Ni₂SbSn [P6̄m2, no. 187], (112̄0)-plane biaxial strain: +2.25% | r²SCAN | spectral reflectance at 589 nm 54.05 % | n(589 nm) 2.511 | imaginary part of the refractive index at 589 nm 3.087 | n(193 nm) 1.099 | imaginary part of the refractive index at 193 nm 2.129